formula; symmetry; functional; DOS near E_F (about ±0.2 eV) [states/eV per atom]
Zr4Pd3Au; Pm; WC; 0.994